Calculated properties

## CsF2 [No. 139]
r2SCAN meta-GGA results
unit-cell edge length a: 4.176 Å
unit cell dimension c: 7.300 Å
ρ: 4.458 g/cc
average nearest-neighbor distance: 2.234 Å

## BaLaPt4 [No. 216]
HSE06 hybrid DFT results
theoretical band gap: 0.00 eV

## ordered Ge0.5Sn0.5SSe [No. 8]
HSE06+D3(BJ) results
E_f: -0.39 eV atom⁻¹

## Nb2WTiC4 [No. 156]
DFT-LDA results
E_f: -0.21 eV atom⁻¹

## GaAl2As3 [No. 36], fixed GaAl2P3 cell
LMBJ results
theoretical minimum direct band gap: 2.163 eV

## NbPd2Zn3 [No. 99]
rVV10 results
D(E) averaged from about 0.2 eV below to about 0.2 eV above E_F: 0.498 states/eV per atom

## TiCu2Sb [No. 123]
r2SCAN meta-GGA results
theoretical band gap: 0.00 eV

## Y6CrIn2N3 [No. 12]
DFT-LDA results
D(E) averaged from about 0.4 eV below to about 0.4 eV above E_F: 0.614 states/eV per atom
spin polarization ratio near the Fermi energy: 7.79 %
maximum spin magnetic moment on a single atom: 4.283 μ_B

## inverse Heusler Fe2CoSi [No. 216], (001) biaxial strain, ε = +0.75%
r2SCAN meta-GGA results
volume per atom: 10.8 Å^3/atom

## TiMnPt2 [I4/mmm]
PBEsol+DMFT results
maximum long-time d-shell magnetic moment in the paramagnetic phase: 3.585 μ_B
instantaneous d-shell moment (maximum over sites): 3.734 μ_B

## TiIrRuSn [No. 119]
r2SCAN+rVV10 results
volume per atom: 15.4 Å^3/atom

## ordered Sr0.5Ca0.5AuGa [No. 164], uniaxially strained by -0.75% along [1-100]
HISS results
volume per atom: 23.3 Å^3/atom

## MgZnGaAl2 [I4mm]
DFT-LDA results
D(E) averaged from about 0.2 eV below to about 0.2 eV above E_F: 0.228 states/eV per atom

## Pb4SnTe5 [No. 166]
DFT (PBEsol) results
theoretical band gap: 0.47 eV
experimental value: Pb0.8Sn0.2Te (alloy, Fm-3m): band gap 0.21 eV (300 K, p-type, electrolyte contact, near-surface region, capacitance-voltage extrapolation)

## Sr2AuBiO6 [No. 12], ε_biax = +1.6% in the (010) plane, all other strains zero
DFT (PBEsol) results
lowest zone-centre optic mode frequency (negative when imaginary): 65.39 cm^-1
average ε_∞: 5.550
long-wavelength refractive index n_∞ averaged over polarisation directions: 2.356

## YVN2 [No. 194], fixed YNbN2 cell
MS-B86bl results
remark: doubtful: the gap is so narrow that the bands may be crossed or inverted
theoretical minimum direct band gap: 0.494 eV